First-principles data

GGA-PBEsol gives TiV8 [P-3m1] a rigidity modulus of 30 GPa and a Young's modulus of elasticity of 85 GPa.
r2SCAN+rVV10 gives ordered NiTe$_{0.5}$S$_{0.5}$ [Pc] (NM calculation) a mass per unit volume of 7.32 g/cm3, a cohesive energy of the solid of 4.09 eV/atom and a DOS at the Fermi level of 0.662 per eV per atom.
DD-RSH-CAM with spin-orbit coupling predicts that gallia [Cc] has a theoretical energy band gap of 6.10 eV. In the lab, Ga2O3 (C2/m) shows a band gap of 4.8 eV (approximate).
r2SCAN meta-GGA predicts that GdCu$_{3}$O$_{3}$ [P$\bar{4}$] has a magnetic moment per atom of 0.00 μB/atom.
r2SCAN+rVV10 gives MoGeBi [P4/nmm] a magnetic moment per atom of 0.00 μB/atom.
HSE06 hybrid DFT gives La$_{2}$YB$_{3}$N$_{6}$ [P$\bar{1}$] a theoretical smallest direct gap of 3.45 eV.
r2SCAN+U gives K$_{4}$Fe$_{3}$AlO$_{8}$ [Cc] a B$_{0}$ of 59 GPa.
r2SCAN meta-GGA gives V$_{11}$MnCN$_{5}$H$_{2}$ [Cm] (remark: the magnetic order is undecided) a magnetic moment per atom of 0.12 μB/atom.
r2SCAN meta-GGA gives BaSrIn$_{2}$Se$_{5}$ [Cc] a V/N of 33.0 Å³/atom.
PBEsol+DMFT at 600 K with a fixed double counting, paramagnetic predicts that LiCr$_{4}$GaC$_{2}$ [Pmma] (double counting: fixed, bands: pbesol, kelvin: 600) has an E$_{g}$ (DMFT, paramagnetic) of 0.0 eV, a DMFT mass enhancement of 1.59, a DMFT-calculated electronic heat capacity coefficient per f.u. of 32.5 mJ/(mol K²), a largest PM-state long-lived site magnetic moment along one axis calculated with DMFT of 0.70 μ_B and a largest single-axis instantaneous local moment from dynamical mean-field theory of 2.15 μ_B.
r2SCAN+U predicts that ZrTiO$_{3}$ [C2] has a mass per unit volume of 5.12 g/cm3.
r2SCAN meta-GGA gives a (100)-oriented barium tetrafluoroborate surface [Fddd] an E$_{surf}$ of 0.33 J/m^2.
r2SCAN meta-GGA predicts that Sr$_{3}$SnOSe$_{4}$ [Pmc2$_{1}$] has a V/N of 27.2 Å³/atom.
the RPA on the volume (on r2SCAN's orbitals) predicts that CsRb2TlAt4 [Pmm2] has a V$_{0}$ (RPA) of 47.18 Å³/atom.
HSE06 hybrid DFT gives Cr4Ti5Si3O20 [C2] a mean AM spin splitting at the HSE06 level of 0.177 eV.
r2SCAN+rVV10 predicts that a (101)-oriented MoCr$_{2}$Mn$_{2}$ surface [I4/mmm] has a WF of 4.01 eV.
r2SCAN+U predicts that CoGa$_{2}$O$_{5}$ [C2/m] has a V/N of 10.0 Å³/atom.
r2SCAN meta-GGA predicts that Y$_{2}$Si$_{5}$ [Pmmn] has an E$_{f}$ of -0.41 eV/atom.
HSE06 hybrid DFT predicts that BiTiOsO6 [P21] has a V/N of 12.8 Å³/atom.
r2SCAN meta-GGA gives Ni$_{3}$PdSb$_{3}$ [R$\bar{3}$m] a theoretical energy band gap of 0.00 eV.
r2SCAN+U gives VSiO$_{3}$ [Cmcm] a rigidity modulus of 79 GPa and a Young's modulus of elasticity of 209 GPa.
r2SCAN meta-GGA gives Cu2MgIn2S5 [Cm] a rigidity modulus of 25 GPa and a Young's modulus of elasticity of 67 GPa.
r2SCAN+U predicts that Mn$_{2}$IF$_{3}$ [C2] has a mass per unit volume of 2.62 g/cm3 and a formation energy ΔE$_{cp}$ relative to the most competing phases of 173 meV atom⁻¹.
r2SCANh predicts that Nb$_{7}$O$_{8}$ [Cmmm] has a theoretical energy band gap of 0.00 eV.
r2SCAN+rVV10 predicts that NaHgAs [P$\bar{6}$2m] has a B$_{0}$ of 48 GPa.
r2SCAN+U gives usovite-type Ba$_{2}$CaCoFe$_{2}$F$_{14}$ (remark: the magnetic order is undecided) a magnetic moment per atom of 0.35 μB/atom.
r2SCAN meta-GGA predicts that LaHfNbO5 [Pca21] has a formation energy ΔE$_{cp}$ relative to the most competing phases of 45 meV atom⁻¹.
r2SCAN+rVV10 predicts that NdMnAsTe [Pmmn] (remark: 4f levels left out) has a theoretical energy band gap of 0.31 eV.
r2SCAN meta-GGA gives Hf2Ti3Co2Pd13 [P4/mmm] a mass per unit volume of 11.22 g/cm3, a formation energy ΔE$_{cp}$ relative to the most competing phases of 44 meV atom⁻¹, a cohesive energy of the solid of 5.12 eV/atom and a DOS at the Fermi level of 0.24 per eV per atom.
r2SCAN+U predicts that Ni$_{2}$ScNbO$_{6}$ [P$\bar{1}$] has a theoretical smallest direct gap of 2.11 eV.
r2SCAN meta-GGA gives Sc$_{2}$WO$_{5}$ [C2/m] an E$_{f}$ of -3.18 eV/atom.
r2SCAN meta-GGA gives MnFe$_{2}$GaN$_{4}$ [I$\bar{4}$2m] an E$_{f}$ of -0.28 eV/atom.